| formula | space group | system | theory | remark | result |
|---|---|---|---|---|---|
| ordered Hf0.5Ti0.5N | P-6m2 | - | LDA | - | net spin moment 0.00 μ_B/atom |
| PdSi | F-43m | - | LDA | - | density of electronic states g(E) within roughly 0.2 eV on either side of the Fermi level 0.426 states/eV per atom; ⟨v_F⟩ 9.930 10⁵ m/s; energy relative to the P213 phase 428.9 meV per atom |
| indium scandium zinc oxide (InScZnO4) | R3m | under 8 GPa | rev-vdW-DF2 | - | electron effective mass 0.28 mₑ |
| W3Cr3Ga2 | Pmm2 | - | optB88-vdW | - | density of electronic states g(E) within roughly 0.2 eV on either side of the Fermi level 0.641 states/eV per atom |
| cadmium zinc mercury telluride (Cd4ZnHgTe6) | Pm | uniaxial strain ∥ [010]: +2.25% | Stillinger-Weber (force field) | - | mean atomic volume 33.2 Å³/atom |
| In | I4_1/amd | - | GGA-PBE | - | density of electronic states g(E) within roughly 0.2 eV on either side of the Fermi level 0.563 states/eV per atom; ⟨v_F⟩ 12.54 10⁵ m/s |
| titanium tin selenide (TiSnSe4) | P3m1 | - | PBE+D3(BJ) | - | mean atomic volume 23.5 Å³/atom |
| KCaCO3F | P-6m2 | (0001) plane strained biaxially by -1% | vdW-DF-cx | doubtful | m_h* (harmonic average over directions) 1.387 mₑ |
| PbSnBr4 | P4/nmm | - | rVV10 | - | enthalpy of formation -0.99 eV atom⁻¹ |
| gallium aluminum sulfide (GaAlS3) | Cm | - | MACE-MPA-0 (machine-learned potential) | without LO-TO splitting | highest optical phonon frequency at Γ 447 cm-1 |
| ordered W0.5Mo0.5Se2 | - | freestanding sheet, keeping the WMoS4 lattice | GGA-PBEsol | - | IP 5.11 eV |
| Rb2FBr | P4/mbm | +1% uniaxial deformation along [100], cell otherwise fixed | r²SCAN | - | electron effective mass 0.42 mₑ |
| Ga3Al3AsP5 | P1 | - | GFN1-xTB (tight binding) | - | elastic-constant Debye temperature T_D 390.7 K |
| Mg2Zn2STe3 | Pm | +0.8% biaxial strain in the (001) plane | GGA-PBEsol | - | lattice constant a 7.421 Å; b-axis length 4.306 Å; c 7.478 Å; ρ 4.369 g/cm^3; average nearest-neighbor distance 2.557 Å; d_min(Mg–first shell) 2.491 Å |
| niobium iron antimonide (NbFeSb) | F-43m | - | WC | - | bulk modulus B 183 GPa |
| TiSiC2 | P6_3mc | - | SCAN | doubtful: it includes the strain energy of another functional's geometry | enthalpy of formation -0.22 eV atom⁻¹ |
| chromium molybdenum nitride (CrMoN2) | P-3m1 | - | GGA-PBE | doubtful | mean atomic volume 9.1 Å³/atom |
| pre-perovskite PbTiO3 | - | uniaxial strain ∥ [001]: +2% | HSE | - | calculated band gap 3.58 eV |
| LaAgSTe | P2_1/c | - | PBEsol+D3(BJ) | - | enthalpy of formation -1.36 eV atom⁻¹ |
| strontium chromium phosphide (SrCr2P2) | Cccm | - | GGA-PBE | - | net spin moment 0.00 μ_B/atom |
| scandium gallium aluminum oxide (Sc2GaAlO6) | R3 | under 10 GPa | GGA-PBEsol | - | volumetric strain -4.846 % |
| gold thallium selenide (AuTlSe2) | I-4m2 | - | r²SCAN | - | lattice constant a 3.777 Å; c 14.52 Å; ρ 8.965 g/cm^3; average nearest-neighbor distance 2.718 Å; d_min(Se–first shell) 2.519 Å; longest Se bond length in the first coordination shell 2.519 Å |
| CrFePt2Cd2 intermetallic | R3m | - | RPBE | not the ground state | density of electronic states g(E) within roughly 0.2 eV on either side of the Fermi level 0.722 states/eV per atom; near-E_F spin polarization -7.24 %; largest atomic spin magnetic moment 3.668 μ_B |
| ScAl2BN4 | P3m1 | - | r²SCAN+SOC | - | mean atomic volume 10.3 Å³/atom |